{"compound": "c-In2O3", "system": "Pt incorporated on the In sublattice (PtIn), S6-symmetric In site, charge +1", "method": "hybrid DFT (HSE06)", "distance between Pt and its 6 nearest O neighbours [angstrom]": 2.03, "Pt–O stretching force constant for the 6 nearest O neighbors [eV/Å²]": 10.1}